r2SCAN+rVV10 predicts that the reaction Si-CH3 + HCl → Si-Cl + CH4 of one molecule with one Si-CH3 bond in OSG (SiCOH) with one methyl group per three Si atoms (modeled as Si30C10O55H30) (at a typical Si–C linkage of 1.83 Å, target Si bonded to 3 O and 1 C, leaving C to 3 H and 1 Si, with Si–C–X angles of 109°, 111° and 112°) (remark: this method missed its lab check on reaction energies; the glass is a bond-switching model) has a free energy of reaction (each gas at 1 bar, with the by-product removed to the gas, 25 °C) of -0.93 eV, a free energy of reaction (each gas at 1 bar, with the by-product removed to the gas, 400 °C) of -0.90 eV and a free energy of reaction (each gas at 1 bar, with the by-product removed to the gas, 900 °C) of -0.83 eV.
r2SCAN+rVV10 gives the reaction Si-H + H2 → Si-H + H2 of one molecule with one Si-H bond in Si44N62H26 model of a-SiN:H with 20% hydrogen content (local environment of one 1.49 Å bond selected for an energetically low transition state: target Si linked to 1 H and 3 N, outgoing H to 1 Si) (remark: this method missed its lab check on reaction energies; the glass is a bond-switching model; an exchange, so it measures only a rearrangement of the glass) a free energy of reaction (each gas at 1 bar, with the by-product removed to the gas, 25 °C) of 0.00 eV, a free energy of reaction (each gas at 1 bar, with the by-product removed to the gas, 400 °C) of 0.00 eV and a free energy of reaction (each gas at 1 bar, with the by-product removed to the gas, 900 °C) of 0.00 eV.
r2SCAN+rVV10 gives the reaction Si-O + H2O → Si-OH + H-O of one molecule with one Si-O bond in SiOₓ glass (x = 1.75, simulated as Si40O70) (a single typical 1.62 Å bond between the attacked Si (bound to 4 O) and the leaving O (bound to 2 Si, bond angle 127°)) (remark: this method missed its lab check on reaction energies; the glass is a bond-switching model) a free energy of reaction (each gas at 1 bar, 25 °C) of 1.08 eV, a free energy of reaction (each gas at 1 bar, 400 °C) of 1.69 eV and a free energy of reaction (each gas at 1 bar, 900 °C) of 2.45 eV.
r2SCAN+rVV10 gives the reaction Si-Si + H2 → Si-H + H-Si of one molecule with one Si-Si bond in hydrogenated amorphous silicon carbide (SiC:H) with 42% H (modelled as Si40C44H60) (at one 2.29 Å bond picked for a low transition state, with the attacked Si bonded to 2 C and 2 Si, and the leaving Si to 1 H, 2 C and 1 Si at angles of 94°, 107° and 116° to the bond) (remark: this method missed its lab check on reaction energies; the glass is a bond-switching model; other bonds change too) a free energy of reaction (each gas at 1 bar, 25 °C) of 0.53 eV, a free energy of reaction (each gas at 1 bar, 400 °C) of 1.02 eV and a free energy of reaction (each gas at 1 bar, 900 °C) of 1.68 eV.